Computed values

When the cesium potassium palladium oxide CsKPdO2 (space group C2/m, #12) is calculated with TPSS, the CBM effective mass is 1.85 mₑ.
We ran r2SCAN on CdIn2HfO6 (space group R3) and found that its CBM effective mass is 0.28 mₑ.
When CrPt2Pd intermetallic (space group P4/mmm, #123) is calculated with PBEsol, the polycrystalline longitudinal elastic wave velocity vl is 4.884 km/s, the S-wave velocity of the polycrystalline material is 2.557 km/s and the Debye temperature derived from elastic moduli is 351.0 K.
When α-WC (+0.8% uniaxial strain along [0001]) is calculated with optPBE-vdW (remark: without LO-TO splitting), the highest-frequency Γ mode without LO–TO splitting is 588 cm⁻¹.
We ran r2SCAN on Ga3AlPAs3 (space group R3m, #160) (+2.4% biaxial strain in the (11-20) plane, other dimensions held) (remark: without LO-TO splitting) and found that its highest-frequency Γ mode without LO–TO splitting is 362 cm⁻¹.
We ran vdW-DF3-opt1 on Rb4SeTe (space group R-3m) (-2.4% biaxial strain in the (11-20) plane) and found that its volume is 44.2 Å3/atom.
We ran PET-OMat-S (machine-learned potential) on Sc3Pt2Sn3 (space group P-62m) and found that its Voigt–Reuss–Hill shear modulus is 41.95 GPa, its Young's modulus (Voigt–Reuss–Hill average) is 108.7 GPa, its C11 is 149.5 GPa, its C12 is 57.97 GPa, its C13 is 70.84 GPa and its C33 is 108.0 GPa.
We ran r2SCAN on the niobium vanadium chloride NbVCl6 (space group I4/mmm, #139) (remark: not the ground state) and found that its ΔEf is -1.43 eV per atom.
When 4H-Cu (space group P6_3/mmc, #194) is calculated with HSEsol (remark: doubtful: it includes the strain energy of another functional's geometry), the energy relative to fcc is 7.57 meV atom⁻¹.
When MgSc2Pd3 intermetallic (space group P4/mmm, #123) (+1.2% uniaxial strain along [110]) is calculated with PBEsol, the lowest ω_opt(Γ) (< 0 if imaginary) is 81.90 cm⁻¹.
We ran PET-OMat-S (machine-learned potential) on the tungsten germanide W2Ge3 (space group I4/mmm, #139) and found that its C44 is 38.80 GPa, its Voigt-Reuss-Hill Poisson ratio ν_VRH is 0.333, its polycrystalline longitudinal elastic wave velocity vl is 4.554 km/s, its S-wave velocity of the polycrystalline material is 2.277 km/s and its Debye temperature derived from elastic moduli is 305.2 K.
We ran B3PW91 on Ga2AlPAs2 (space group I-4m2) and found that its calculated E_gap is 2.46 eV.
We ran TASK on the cesium rubidium iodide CsRb4I5 (space group Immm, #71) and found that its CBM effective mass is 0.39 mₑ.
We ran PBEsol on Ba4S3O (space group C2/m) (on the lattice of Ra4S3O) and found that its calculated E_gap is 1.88 eV.
When Na4ZnSb2 (space group R-3m) is calculated with r2SCAN, the calculated E_gap is 1.20 eV.
We ran PBEsol on Rb2LaBiTe2S2 (space group P2/m, #10) (remark: doubtful: the cell and its end members may not have kept one structure) and found that its ΔE_mix vs. P2/m Rb2LaBiTe4 and P2/m Rb2LaBiS4 is 37.55 meV atom⁻¹.